[hybrid DFT (HSE06)] LiInTe2 in R-3m (remark: doubtful: it includes the strain energy of another functional's geometry): formation energy from the elements = -0.63 eV/atom
[hybrid DFT (HSE06)] LiK2AlCl6 in Fm-3m: formation energy from the elements = -1.88 eV/atom
[hybrid DFT (HSE06)] ferroelectric NaNO2: formation energy from the elements = -0.88 eV/atom [measured: formation enthalpy -358.7 kJ/mol, or -0.9294 eV/atom (298 K)]
[hybrid DFT (HSE06)] CsRb2Au3Sb2 in R-3m (remark: doubtful: it includes the strain energy of another functional's geometry): formation energy from the elements = -0.52 eV/atom